RbCsTeSe (P3m1), Sb replacing Te (Sb<sub>Te</sub>), 1 in 9
functional: r²SCAN+rVV10
net μ<sub>spin</sub> per cell: 1 μB
highest spin magnetic moment among all atomic sites: 0.282 μB

YMn4Al8 (I4/mmm), Fe substituting for Mn, 12.5% Fe
functional: r2SCAN meta-GGA
remark: doubtful: the cells may be in different spin or electronic states, so their differences needn't come from the stated change
average bond length at the dopant site (10 nearest neighbors): 2.589 angstrom

(010)-oriented Bi<sub>3</sub>AsSe<sub>2</sub> surface (C2/c), 13.8 Å film
functional: HSE06 hybrid DFT
calculated band gap E<sub>g</sub>: 0.00 eV

Ru-Co-Ni compound RuCoNi (Pmm2), (010) face, 8.9 Å film
functional: r2SCAN meta-GGA
remark: doubtful
work function φ: 4.68 eV

Sc<sub>5</sub>MoN<sub>6</sub> (scandium molybdenum nitride) (C2/m), (010) face, 4.7 Å film
functional: HSE12s
calculated band gap E<sub>g</sub>: 0.00 eV

Sc<sub>10</sub>In<sub>3</sub>Sb<sub>3</sub> (scandium indium antimonide) (P-62m), Hf replacing Sc (Hf<sub>Sc</sub>) (next to 3 In, 3 Sb and 2 Sc), 1 in 20
functional: AM05
N(E) within ~0.4 eV of E<sub>F</sub>: 0.867 states/eV per atom

Nb-W-Mo compound Nb<sub>2</sub>WMo<sub>8</sub> (C2/m), (001) face, 13.6 Å film
functional: rev-vdW-DF2
work function φ: 3.45 eV

V-Co-Al compound VCo<sub>4</sub>Al<sub>5</sub> (P4/mmm), (101) face, 5.5 Å film
functional: r2SCAN meta-GGA
magnetic moment: 0.44 Bohr magnetons per atom

Ti<sub>4</sub>VAl<sub>2</sub>C<sub>3</sub> (titanium vanadium aluminum carbide) (R-3m), Cl replacing C (Cl<sub>C</sub>) (next to 3 Ti and 3 V), 1 in 12
functional: PET-OMat-S (machine-learned potential)
substitution energy: 2.04 eV

Nb-Sn compound Nb<sub>2</sub>Sn (I4/mmm), (001) face, 18.1 Å film
functional: MVS
N(E) within ~0.2 eV of E<sub>F</sub>: 0.753 states/eV per atom

Ta-Pt-Zn compound TaPtZn<sub>2</sub> (P4mm)
functional: r²SCAN+rVV10+SOC
N(E) within ~0.2 eV of E<sub>F</sub>: 0.275 states/eV per atom
mean Fermi velocity ⟨v<sub>F</sub>⟩: 6.100 10⁵ m/s

Au-Cu-Sn compound AuCu<sub>2</sub>Sn<sub>3</sub> (P-3m1), (10-10) face, 7.3 Å film
functional: PET-MAD-S 1.6 (machine-learned potential)
specific surface energy: 0.81 J/m²

Zr2Pt2AlBi (#122)
functional: PET-MAD-S 1.6 (machine-learned potential)
bulk elastic modulus: 131 GPa

Ga<sub>6</sub>AsSb<sub>5</sub> (C2), neutral F interstitial (F<sub>i</sub>), 36-atom cell, from the pure elements
functional: DFT (PBEsol)
E<sub>f</sub>: -2.07 eV

CsNiF<sub>3</sub> (cesium nickel fluoride) (R3m), Co replacing Ni (Co<sub>Ni</sub>) (site 1 of 2), 1 in 6
functional: DFT (PBEsol)
net μ<sub>spin</sub> per cell: 5 μB
highest spin magnetic moment among all atomic sites: 2.590 μB

V-Ni-Ga compound V<sub>4</sub>NiGa (Cmmm), (100) face, 7.8 Å film
functional: r²SCAN+SOC
work function φ: 4.53 eV

Co<sub>3</sub>RuGe<sub>3</sub>Si (R3), neutral Ge-on-Ru antisite (Ge<sub>Ru</sub>), 32-atom cell, from the pure elements
functional: DFT (PBEsol)
E<sub>f</sub>: 2.91 eV

BiSb<sub>3</sub>W<sub>2</sub>O<sub>12</sub> (Cm)
functional: r2SCAN meta-GGA
remark: doubtful: it includes the strain energy of another functional's geometry
heat of formation: -1.76 eV atom⁻¹

InAg<sub>2</sub>AsSe<sub>4</sub> (Aem2)
functional: PET-MAD-S 1.6 (machine-learned potential)
largest normal-mode wavenumber at the simulation cell's Brillouin-zone center: 253.6 1/cm

Mo-Ir-Co compound Mo<sub>2</sub>IrCo (P4/mmm), (110) face, 7.6 Å film
functional: HISS
calculated band gap E<sub>g</sub>: 0.00 eV

Ba-Mg-Au compound BaMgAu (P4/nmm), (101) face, 15.9 Å film
functional: HSE06 hybrid DFT
calculated band gap E<sub>g</sub>: 0.00 eV

Y<sub>2</sub>V<sub>2</sub>O<sub>7</sub> (yttrium vanadium oxide) (Fd-3m), Fe replacing vanadium (Fe<sub>V</sub>), 1 in 8
functional: DFT (PBEsol)
substitution energy: 3.07 eV

MgTi4InN2 (P-6m2), (11-20) surface, 7.6 Å film
functional: HSE06 hybrid DFT
N(E) within ~0.2 eV of E<sub>F</sub>: 0.494 states/eV per atom

Nb<sub>3</sub>Si<sub>2</sub> (niobium silicide) (P4/mbm)
functional: r2SCAN meta-GGA
a-axis length: 6.728 angstrom
c: 3.509 angstrom
mass density: 7.002 g cm⁻³
⟨d<sub>NN</sub>⟩: 2.537 angstrom
shortest interatomic distance: 2.422 angstrom

Mg2InN (R-3m)
functional: SCAN
remark: doubtful
N(E) within ~0.4 eV of E<sub>F</sub>: 0.213 states/eV per atom

PdGeS<sub>3</sub> (Cmc2<sub>1</sub>), isolated sheet, 2 layers
functional: r²SCAN+rVV10
CBM depth below vacuum: 4.81 eV

CsNaPtAs<sub>2</sub> (cesium sodium platinum arsenide) (C2/c), neutral Na vacancy defect (Vac<sub>Na</sub>), 30-atom cell, from the pure elements
functional: r2SCAN meta-GGA
E<sub>f</sub>: 1.43 eV

CrLaCl<sub>3</sub>F<sub>3</sub> (Fmm2)
functional: RS-DDH
calculated band gap E<sub>g</sub>: 5.01 eV

Pb4SSeTe2 (C2/m), (010) surface, 6.6 Å film
functional: r2SCAN meta-GGA
calculated band gap E<sub>g</sub>: 0.19 eV

ordered Ge<sub>0.6875</sub>Si<sub>0.3125</sub> (Cm)
functional: r2SCAN meta-GGA
a-axis length: 25.93 angstrom
length of lattice vector b: 3.958 angstrom
c: 6.850 angstrom
lattice parameter β (conventional cell): 95.02 degrees

wurtzite-stannite SnZnCu<sub>2</sub>S<sub>4</sub>, I replacing S (I<sub>S</sub>) (site 3 of 3), 1 in 16
functional: HSE06 hybrid DFT
remark: doubtful: the cell isn't fully relaxed
calculated maximum gap around the Fermi energy: 0.433 eV
calculated gap between the highest occupied and lowest unoccupied levels: 0.433 eV
net μ<sub>spin</sub> per cell: 1 μB
highest spin magnetic moment among all atomic sites: 0.166 μB

Nb<sub>3</sub>Ta<sub>5</sub>C<sub>2</sub>N<sub>2</sub> (P3m1), neutral C vacancy defect (Vac<sub>C</sub>) (site 2 of 2), 48-atom cell, from the pure elements
functional: HSE06 hybrid DFT
remark: doubtful: it includes the strain energy of another functional's geometry
E<sub>f</sub>: 3.21 eV